Calculated properties

r2SCAN+rVV10 gives one triplet O2 molecule in amorphous SiO2 of low density (at one cell's lowest site, centred 3.13 Å from the nearest atom of the undisturbed glass, closest contact O to O 3.13 Å, at rest) (remark: the glass is a bond-switching model; the search can miss sites where the gas takes an electron or reacts) a largest harmonic wavenumber of the guest species with the host immobilized of 1640 1/cm, a 2nd highest harmonic normal-mode frequency of the gas species with the glass network fixed of 70 1/cm, a harmonic vibrational frequency of the guest's 3rd highest mode with the glass atoms frozen of 60 1/cm, a 4th largest harmonic wavenumber of the guest species with the host immobilized of 40 1/cm and a 5th largest harmonic wavenumber of the guest species with the host immobilized of 30 1/cm.